Computed values

Q: What does r2SCAN meta-GGA give for Y2PdPt in P4/mmm?
A: The Vzz(Pd) is -0.15 ×10²¹ V/m², the Pd quadrupolar coupling magnitude is 2.41 MHz and the highest pure quadrupole resonance frequency of palladium is 0.722 MHz.

Q: What does r2SCAN+rVV10 give for Cs2HgAlBr5 in No. 107?
A: The Vzz(Hg) is -1.41 ×10²¹ V/m² and the (Vxx − Vyy)/Vzz at the Hg site is 0.00.